HSE06 with spin–orbit coupling run on Ge0.9375Sn0.0625/Si on Ge(001) finished: conduction band offset ΔEc (positive if lower in Ge0.9375Sn0.0625) = -0.732 eV, valence band offset ΔEv (positive if lower in Si) = 0.655 eV, computed bandgap of Ge0.9375Sn0.0625 = 0.546 eV, computed bandgap of Si = 0.469 eV
r2SCAN+rVV10 with HSE06 band edges run on RbF(100) [Fm-3m]/Sb2Se3(100) [Pnma] stack, lattice match 2 finished: valence band offset ΔEv (positive if lower in Sb2Se3) = -2.09 eV, conduction band offset ΔEc (positive if lower in Sb2Se3) = 4.31 eV
r2SCAN+rVV10 run on ZrRu(100) [Pm-3m] on HfO2(11-1) [P21/c] finished: minimum interfacial distance = 2.10 Å, dipole-induced potential shift at the interface = 0.578 eV
r2SCAN+rVV10 run on Pm-3m VTc(110) on P42/mnm GeO2(100) finished: minimum interfacial distance = 1.91 Å, dipole-induced potential shift at the interface = -1.02 eV